* HgH2SeBr2 [Cmc2_1, #36]: r2SCAN+SOC valence spin splitting 5 meV, valence spin splitting coefficient α 0.08 eV Å, conduction spin splitting 0.00 meV, conduction spin splitting coefficient α 0.10 eV Å
* ZnNiTiO4 [P4122]: r2SCAN+U energy above hull 0.0 meV/atom, density 5.28 g/cm³
* NiYSiC [P4/nmm, #129]: r2SCAN meta-GGA interband ε2 (3 eV) 8.2, interband ε2 (5 eV) 6.7
* Ni5Cu2Sb [I4/mmm]: r2SCAN meta-GGA unscreened plasma energy of free electrons 3.90 eV, least unscreened plasma energy over polarisations 3.73 eV, lowest plasmon 16.01 eV, plasmonic quality −ε1/ε2 at 633 nm 0.50, sunlight absorbed by an opaque piece 36 %, daylight through a 10 nm film 26 %
* Zr7As4 [C2/m, #12]: r2SCAN meta-GGA plasma frequency 2.05 eV, rms Fermi velocity 2.27 ×10⁵ m/s, resistivity times mean free path 29.1 ×10⁻¹⁶ Ω m², lowest plasma frequency 1.57 eV, highest plasma frequency 2.63 eV, resistivity times mean free path along best axis 19.0 ×10⁻¹⁶ Ω m²
* Au3Rb8Br4Cl [R-3m, #166]: r2SCAN+rVV10 mean Bader charge (Rb) 0.82 e, mean Bader charge (Au) -0.79 e, mean Bader charge (Br) -0.83 e, mean Bader charge (Cl) -0.86 e
* Al2Y6O [Fm-3m, #225]: r2SCAN meta-GGA hydrostatic bulk modulus 65.0 GPa
* LaBa2S3 [C2/m, #12]: r2SCAN+rVV10 interband ε2 (0.5 eV) 1.3, interband ε2 (0.75 eV) 0.57, interband ε2 (1 eV) 0.36, interband ε2 (1.25 eV) 0.25, interband ε2 (1.5 eV) 0.58, interband ε2 (2 eV) 0.80
* NpOBr [P4/nmm, #129]: r2SCAN+rVV10 hole mass (in the ab plane) 8.6 m_e
* Ga4Cu3CoY2 [P-4m2, #115]: r2SCAN meta-GGA plasma frequency 3.39 eV, rms Fermi velocity 4.32 ×10⁵ m/s, resistivity times mean free path 19.5 ×10⁻¹⁶ Ω m², lowest plasma frequency 2.78 eV, highest plasma frequency 3.65 eV, resistivity times mean free path along best axis 16.8 ×10⁻¹⁶ Ω m²
* ferric tellurite [Pnma, #62]: r2SCAN+U largest spin moment within a sphere 3.93 μB, best other order less best altermagnet -2.9 meV per magnetic atom [observed: Fe2(TeO3)3 (phase not stated): ordered moment = 4.6 μB (for Fe, helical structure, plane normal along c, neutron diffraction)]
* Pd2CuF6 [C2/c, #15]: r2SCAN+rVV10 hole mass (along b) 2.7 m_e, hole mass (at 9° from c) 5.5 m_e, hole mass (at 9° from the normal to the bc plane) 21 m_e
* TiRhGa5 [P4/mmm]: r2SCAN meta-GGA interband ε2 (3 eV) 17, interband ε2 (5 eV) 11
* tungsten digermanide [I4/mmm, #139]: r2SCAN meta-GGA width of hyperbolic range 0.00 eV, mean interband ε2 from 800 to 2500 nm 4.2
* CaSr2As2 [Ibam, #72]: r2SCAN+rVV10 energy of formation -1.32 eV per atom
* Cr4WTa [F-43m, #216]: r2SCAN meta-GGA log moment slope with log volume 13.3, hydrostatic bulk modulus 275 GPa
* Ir7Ni2Y3 [R-3m, #166]: r2SCAN meta-GGA width of hyperbolic range 0.00 eV, mean interband ε2 from 800 to 2500 nm 61
* Nb5Fe6Al [Immm]: r2SCAN meta-GGA nearest neighbours (Nb–Fe) 2.59 Å, nearest neighbours (Fe–Al) 2.64 Å
* PuLiO3 [Pnma, #62]: r2SCAN shifted to the HSE06 gap calculated onset above band gap 0.31 eV, onset of direct absorption at 10 per μm 2.76 eV, direct absorption at 589 nm 0.22 per μm, efficiency of an ideal solar cell 0.5 μm thick by direct absorption 15.7 %
* CrTl2KBr6 [R-3, #148]: r2SCAN+U+rVV10 mean electron mass 2.20 electron masses
* DyCuPb [P63/mmc]: HSE06 hybrid DFT (remark: 4f levels left out) calculated band gap 0.00 eV
* Ni4ZrMg [F-43m, #216]: r2SCAN meta-GGA states at the Fermi level per eV per atom of its element (Zr 4d) 0.36, states at the Fermi level per eV per atom of its element (Ni 3d) 0.49
* ZrPu3K4O12 [Im-3m, #229]: r2SCAN meta-GGA mean electron mass 29.00 electron masses
* La2AuGa10 [I4/mmm]: r2SCAN meta-GGA field gradient Vzz (La) 2.62 ×10²¹ V/m², field gradient's asymmetry (La) 0.00, quadrupole coupling size (La) 13.0 MHz, highest NQR line (La) 2.79 MHz